Computed values

* L12 CrPd3, ε_biax = +1.6% in the (001) plane, all other strains zero: HSE06 calculated energy band gap 0.00 eV
* CH8AsN3O4 (P21/c), 2 GPa: MGGAC calculated energy band gap 5.12 eV
* Al4 As1 In1 Sb4 (Imm2): PBEsol+D3(BJ) calculated energy band gap 0.88 eV
* GeSbTe3 (P21/m): SCAN+rVV10 calculated energy band gap 0.00 eV
* Ba1 Mg1 P2 Zn5 (P4/mmm): HSE06 calculated energy band gap 0.00 eV
* Hf1 Mn1 O9 Sr3 Ti1 (P3m1): mBJ calculated energy band gap 2.67 eV
* Cu1 Nd2 O4 (I4/mmm), 6 GPa: PBEsol calculated energy band gap 0.00 eV
* V4Nb (R-3m): PBEsol calculated energy band gap 0.00 eV